Within r²SCAN, Cu diffusion by exchange with a vacancy in AlNi (space group Pm-3m) (occupying the Ni lattice site, associated with a missing Ni atom) is found to have a magnetic moment of Cu (at the transition state) of 0.0 μB, a relaxation volume (at the transition state) of 5.3 Å³, a shortest Cu-Al distance (at the transition state) of 2.46 Å and a shortest Cu-Ni distance (at the transition state) of 2.83 Å.
Within r²SCAN+rVV10 on rescaled rev-vdW-DF2 geometries, the TaSi2(10-12) slab with one Ga atom substituted at the Ta site 1.2 Å below its Si-terminated surface (Ga displaced from the lattice site after relaxation) (remark: the same calculation in rev-vdW-DF2 missed its lab check on pure metals) is found to have a substitution energy (Ga taken from gaseous GaH3 minus 3/2 H2, Ta returned to solid Ta) of 0.49 eV and a segregation energy (from the like site 4.2 Å deep, negative if this site is favored) of -2.22 eV.
Within LAK on r²SCAN geometries, a Ga atom (bonded to 4 O; 3.77 Å from the defect) at interstitial H (charge -1; as a hydroxyl; nearest metals Ga at 2.3 Å, In at 2.5 Å, In at 2.8 Å, In at 3.1 Å and In at 3.4 Å) in amorphous indium-gallium oxide (1:1 In:Ga) (remark: such values missed their lab check; a learned potential made the glass; metals trap two of the electrons, and in HSE06 such forms are almost never as stable as charge +1; includes a lasting rearrangement of the glass) is found to have a quadrupole coupling C_Q of ⁷¹Ga of 19.7 MHz.
Within RPBE//rev-vdW-DF2, the reaction Hf(N(CH3)2)2(NH)* → Hf(N(CH3)2)2* + NH* on Hf/N-terminated HfN(100) (remark: the program warned about an electronic state) is found to have an activation barrier from the adsorbed reactant of 2.00 eV.
Within r²SCAN-D4//PBE0-D3(BJ), the gas-phase reaction SiH3(StBu) → SiH3(SH) + Me2C=CH2 (remark: not checked against measurements) is found to have an activation enthalpy at 298 K (one step) of 188.6 kJ/mol.
Within r²SCAN, the B–P complex (B_{Si}–P_{Si}) in low quartz (O2Si) (charge 0, C1 symmetry, local vibrational mode: the 6th highest of 6, in a phonon gap) is found to have a share of the mode's kinetic energy (on a nearby Si, the higher in share of 2 such) of 0.26, a share of the mode's kinetic energy (on the defect's B) of 0.20, a share of the mode's kinetic energy (on an O 1.37 Å from the defect's B, the higher in share of 2 such) of 0.20, a share of the mode's kinetic energy (on a nearby Si, the lower in share of 2 such) of 0.16 and a share of the mode's kinetic energy (on an O 1.37 Å from the defect's B, the lower in share of 2 such) of 0.11.
Within r²SCAN on r²SCAN+rVV10 geometries, one HF molecule in Si27C18O45H54 model of porous organosilicate glass (SiCOH) with two methyls for every three silicon atoms (at the minimum-energy site of one simulation cell, centre 2.24 Å from the closest atom of the guest-free glass, closest contact H···O = 1.64 Å) (remark: not checked against measurements; the glass is a bond-switching model) is found to have a solution energy (from the free gas, negative if bound) of -0.43 eV.
Within r²SCAN+rVV10, V_O in free-standing monolayer SnO (remark: a further charge may be stable) is found to have a most stable charge with Fermi level in mid gap of 0.00 e.